According to LAK on r²SCAN geometries, an O atom (bonded to 2 In and 1 Ga at 1.85 to 2.17 Å) in amorphous In-Ga oxide (In:Ga = 3:1) (defect-free, quenched sample 2) (remark: such values missed their lab check; a learned potential made the glass) has a ¹⁷O quadrupole coupling constant (C_Q) of 5.16 MHz.

According to r2SCAN, an O atom (bonded to 3 In and 1 Ga; 2.87 Å from the defect) at interstitial H (charge -1; as a hydroxyl; nearest metals Ga at 2.4 Å, Ga at 2.5 Å, Ga at 2.5 Å, Ga at 2.8 Å and In at 2.9 Å) in non-crystalline In-Ga oxide of metal composition In:Ga = 1:1 (remark: such values missed their lab check; a learned potential made the glass; it may ionize in a larger cell; metals trap two of the electrons, and in HSE06 such forms are almost never as stable as charge +1; includes a lasting rearrangement of the glass) has a ¹⁷O quadrupole coupling constant (C_Q) of -2.80 MHz and an EFG asymmetry parameter η of 0.39.

At the LAK on r²SCAN geometries level, an O atom (bonded to 2 Ga and 1 Zn; to 2 Ga and 2 Zn without the defect; 3.96 Å from the defect) at interstitial H (charge -1; as H on metal; nearest metals In at 1.8 Å, In at 1.9 Å, Zn at 2.8 Å, Zn at 3.0 Å and Zn at 3.3 Å) in reduced-density amorphous InGaZnO₄ (ρ = 5.24 g cm⁻³) (remark: such values missed their lab check; a learned potential made the glass; usually not the lowest form at this charge; includes a lasting rearrangement of the glass) shows a ¹⁷O quadrupole coupling constant (C_Q) of 5.08 MHz.

According to LAK on r²SCAN geometries, an O atom (bonded to 3 Zn; to 4 Zn without the defect; 2.11 Å from the defect) at interstitial H (charge -1; as H on metal; nearest metals Ga at 1.5 Å, Zn at 2.2 Å, Zn at 2.3 Å, Zn at 2.9 Å and Zn at 3.4 Å) in amorphous Ga-Zn oxide (Ga:Zn = 1:2) (remark: such values missed their lab check; a learned potential made the glass; usually not the lowest form at this charge) has a ¹⁷O quadrupole coupling constant (C_Q) of 3.82 MHz.

At the r²SCAN with semicore states level, an O atom (bonded to 2 In, 1 Ga and 1 Zn at 1.90 to 2.35 Å) in amorphous oxide with a metal composition of In:Ga:Zn = 3:1:1 (pristine structure from quench run 2) (remark: such values missed their lab check; a learned potential made the glass) shows a ¹⁷O quadrupole coupling constant (C_Q) of 2.57 MHz.

According to LAK on r²SCAN geometries, an O atom (bonded to 3 Ga; 2.62 Å from the defect) at interstitial H (charge +1; as a hydroxyl; nearest metals Ga at 2.5 Å, Ga at 2.6 Å, Ga at 2.9 Å, Ga at 3.0 Å and Ga at 3.3 Å) in Ga₂O₃ in the amorphous phase (remark: such values missed their lab check; a learned potential made the glass) has a ¹⁷O quadrupole coupling constant (C_Q) of 5.09 MHz.

At the r2SCAN level, an O atom (bonded to 2 In and 1 Zn at 1.85 to 2.07 Å) in amorphous oxide with a metal composition of In:Ga:Zn = 2:2:1 (pristine structure from quench run 6) (remark: such values missed their lab check; a learned potential made the glass) shows a ¹⁷O quadrupole coupling constant (C_Q) of 4.36 MHz and an EFG asymmetry parameter η of 0.29.

At the r2SCAN level, an O atom (bonded to 2 In and 1 Ga; 3.80 Å from the defect) at an O vacancy holding one H (charge +1; as H on metal; the missing O was bonded to 1 In and 2 Ga; nearest metals Ga at 1.8 Å, In at 1.9 Å, Ga at 2.2 Å, Ga at 3.6 Å and Ga at 3.7 Å) in amorphous In-Ga-Zn oxide (In:Ga:Zn = 1:2:1) (remark: such values missed their lab check; a learned potential made the glass; includes a lasting rearrangement of the glass) shows a ¹⁷O quadrupole coupling constant (C_Q) of 5.00 MHz and an EFG asymmetry parameter η of 0.45.

At the r2SCAN level, an O atom (bonded to 2 In and 1 Ga; 2.75 Å from the defect) at interstitial H (charge +1; as a hydroxyl; nearest metals Zn at 2.4 Å, In at 2.5 Å, Ga at 2.6 Å, Ga at 2.9 Å and In at 2.9 Å) in amorphous oxide with a metal composition of In:Ga:Zn = 3:1:2 (remark: such values missed their lab check; a learned potential made the glass; includes a lasting rearrangement of the glass) shows a ¹⁷O quadrupole coupling constant (C_Q) of 5.36 MHz and an EFG asymmetry parameter η of 0.60.

According to LAK on r²SCAN geometries, an O atom (bonded to 2 In and 2 Zn; to 3 In and 1 Zn without the defect; 3.01 Å from the defect) at an O vacancy holding two H (charge 0; as two H on metals; the missing O was bonded to 3 In and 1 Zn; nearest metals In at 2.0 Å, In at 2.2 Å, In at 2.3 Å, Zn at 3.1 Å and Ga at 3.6 Å) in amorphous In-Ga-Zn oxide (In:Ga:Zn = 2:1:1) (remark: such values missed their lab check; a learned potential made the glass) has a ¹⁷O quadrupole coupling constant (C_Q) of -2.57 MHz.

At the LAK on r²SCAN geometries level, an O atom (of a hydroxyl; neighbours Ga at 1.86 Å (which has 4 O), Zn at 1.93 Å (4 O); H at 0.994 Å; 0.99 Å from the defect) at interstitial H (charge -1; as a hydroxyl; nearest metals Ga at 2.4 Å, Zn at 2.6 Å, In at 2.8 Å, In at 2.9 Å and Ga at 3.2 Å) in amorphous oxide with a metal composition of In:Ga:Zn = 1:4:1 (remark: such values missed their lab check; a learned potential made the glass; metals trap two of the electrons, and in HSE06 such forms are almost never as stable as charge +1) shows a ¹⁷O quadrupole coupling constant (C_Q) of 6.21 MHz and an EFG asymmetry parameter η of 0.46.

According to HSE06 on r²SCAN geometries, an O atom (bonded to 3 Zn; 2.91 Å from the defect) at an O vacancy holding one H (charge -1; as H on metal; the missing O was bonded to 4 Zn; nearest metals Zn at 1.3 Å, Zn at 1.7 Å, Zn at 1.7 Å, Zn at 2.8 Å and In at 3.3 Å) in non-crystalline In-Zn oxide of metal composition In:Zn = 1:3 (remark: such values missed their lab check; a learned potential made the glass; it may ionize in a larger cell; metals trap two of the electrons, and in HSE06 such forms are almost never as stable as charge +1; includes a lasting rearrangement of the glass) has a ¹⁷O quadrupole coupling constant (C_Q) of -2.84 MHz.

At the HSE06 on r²SCAN geometries level, an O atom (of a hydroxyl; neighbours Ga at 1.94 Å (which has 5 O), Zn at 2.03 Å (4 O); H at 0.968 Å; 0.97 Å from the defect) at interstitial H (charge +1; as a hydroxyl; nearest metals Ga at 2.5 Å, Zn at 2.5 Å, Zn at 2.6 Å, Zn at 2.7 Å and In at 2.8 Å) in amorphous oxide with a metal composition of In:Ga:Zn = 1:1:4 (remark: such values missed their lab check; a learned potential made the glass) shows a ¹⁷O quadrupole coupling constant (C_Q) of -7.29 MHz and an EFG asymmetry parameter η of 0.50.

According to LAK on r²SCAN geometries, an O atom (bonded to 4 In; 2.79 Å from the defect) at interstitial H (charge -1; as H on metal; nearest metals In at 1.8 Å, In at 2.1 Å, In at 2.9 Å, In at 2.9 Å and In at 3.2 Å) in amorphous oxide with a metal composition of In:Ga:Zn = 10:1:1 (remark: such values missed their lab check; a learned potential made the glass; usually not the lowest form at this charge) has a ¹⁷O quadrupole coupling constant (C_Q) of -1.90 MHz.

According to LAK on r²SCAN geometries, an O atom (bonded to 1 In and 3 Zn; 2.85 Å from the defect) at an O vacancy holding one H (charge +1; as H on metal; the missing O was bonded to 1 In and 3 Zn; nearest metals Zn at 1.9 Å, Zn at 2.0 Å, Zn at 2.2 Å, In at 2.4 Å and Zn at 3.0 Å) in non-crystalline In-Zn oxide of metal composition In:Zn = 1:1 (remark: such values missed their lab check; a learned potential made the glass; the sign means little, as η is near 1) has a ¹⁷O quadrupole coupling constant (C_Q) of 1.87 MHz.

At the LAK on r²SCAN geometries level, an O atom (bonded to 3 In and 1 Zn at 1.92 to 2.22 Å) in amorphous In-Ga-Zn oxide (In:Ga:Zn = 4:2:3) (defect-free, quenched sample 5) (remark: such values missed their lab check; a learned potential made the glass) shows a ¹⁷O quadrupole coupling constant (C_Q) of 2.27 MHz.

At the LAK on r²SCAN geometries level, an O atom (bonded to 2 In, 1 Ga and 1 Zn; 2.87 Å from the defect) at an O vacancy holding one H (charge +1; as H on metal; the missing O was bonded to 1 In, 1 Ga and 1 Zn; nearest metals Zn at 1.8 Å, Ga at 2.0 Å, In at 2.7 Å, Zn at 3.3 Å and Zn at 3.4 Å) in amorphous oxide with a metal composition of In:Ga:Zn = 5:1:6 (remark: such values missed their lab check; a learned potential made the glass) shows a ¹⁷O quadrupole coupling constant (C_Q) of 2.53 MHz.

At the LAK on r²SCAN geometries level, an O atom (bonded to 1 Ga and 2 Zn; to 2 Ga and 2 Zn without the defect; 3.99 Å from the defect) at interstitial H (charge -1; as a hydroxyl; nearest metals Ga at 2.5 Å, Ga at 2.5 Å, Zn at 2.9 Å, Ga at 3.0 Å and Ga at 3.2 Å) in non-crystalline Ga-Zn oxide of metal composition Ga:Zn = 2:1 (remark: such values missed their lab check; a learned potential made the glass; metals trap two of the electrons, and in HSE06 such forms are almost never as stable as charge +1; includes a lasting rearrangement of the glass) shows a ¹⁷O quadrupole coupling constant (C_Q) of 2.03 MHz.

At the LAK on r²SCAN geometries level, an O atom (bonded to 1 In, 2 Ga and 1 Zn; to 1 In, 1 Ga and 1 Zn without the defect; 3.87 Å from the defect) at interstitial H (charge -1; as a hydroxyl; nearest metals Ga at 2.3 Å, Zn at 2.6 Å, Ga at 2.7 Å, Zn at 2.9 Å and Zn at 3.3 Å) in amorphous In-Ga-Zn oxide (In:Ga:Zn = 1:3:2) (remark: such values missed their lab check; a learned potential made the glass; metals trap two of the electrons, and in HSE06 such forms are almost never as stable as charge +1) shows a ¹⁷O quadrupole coupling constant (C_Q) of 2.46 MHz.

At the LAK on r²SCAN geometries level, an O atom (bonded to 2 In, 1 Ga and 1 Zn; 2.81 Å from the defect) at an O vacancy holding one H (charge -1; as H on metal; the missing O was bonded to 1 Ga and 2 Zn; nearest metals Zn at 1.6 Å, Zn at 1.9 Å, Ga at 2.0 Å, Zn at 2.9 Å and Ga at 3.3 Å) in amorphous oxide with a metal composition of In:Ga:Zn = 1:1:2 (remark: such values missed their lab check; a learned potential made the glass; it may ionize in a larger cell; metals trap two of the electrons, and in HSE06 such forms are almost never as stable as charge +1) shows a ¹⁷O quadrupole coupling constant (C_Q) of 3.70 MHz.

According to HSE06 on r²SCAN geometries, an O atom (bonded to 1 In and 3 Zn at 1.93 to 2.21 Å) in amorphous In-Ga-Zn oxide (In:Ga:Zn = 1:3:6) (defect-free, quenched sample 3) (remark: such values missed their lab check; a learned potential made the glass) has a ¹⁷O quadrupole coupling constant (C_Q) of 2.36 MHz.

At the LAK on r²SCAN geometries level, an O atom (neighbours Ga at 1.85 Å (which has 4 O), Ga at 1.99 Å (5 O), In at 2.15 Å (6 O); 2.32 Å from the defect) at interstitial H (charge -1; as H on metal; nearest metals Ga at 1.6 Å, Ga at 2.0 Å, Ga at 2.4 Å, In at 3.1 Å and Ga at 3.2 Å) in non-crystalline In-Ga oxide of metal composition In:Ga = 1:5 (remark: such values missed their lab check; a learned potential made the glass; usually not the lowest form at this charge) shows a ¹⁷O quadrupole coupling constant (C_Q) of 5.46 MHz and an EFG asymmetry parameter η of 0.86.

At the LAK on r²SCAN geometries level, an O atom (bonded to 4 In; 3.34 Å from the defect) at interstitial H (charge -1; as H on metal; nearest metals In at 1.9 Å, In at 2.0 Å, In at 2.8 Å, In at 2.8 Å and In at 3.3 Å) in amorphous In2O3 (remark: such values missed their lab check; a learned potential made the glass; usually not the lowest form at this charge) shows a ¹⁷O quadrupole coupling constant (C_Q) of 2.04 MHz.

According to HSE06 on r²SCAN geometries, an O atom (of a hydroxyl; neighbours Ga at 1.88 Å (which has 5 O), In at 2.21 Å (6 O); H at 0.971 Å; 0.97 Å from the defect) at interstitial H (charge +1; as a hydroxyl; nearest metals Ga at 2.4 Å, In at 2.4 Å, Zn at 2.5 Å, Ga at 2.6 Å and Ga at 2.9 Å) in amorphous In-Ga-Zn oxide (In:Ga:Zn = 2:3:1) (remark: such values missed their lab check; a learned potential made the glass; the sign means little, as η is near 1) has a ¹⁷O quadrupole coupling constant (C_Q) of 7.04 MHz and an EFG asymmetry parameter η of 0.82.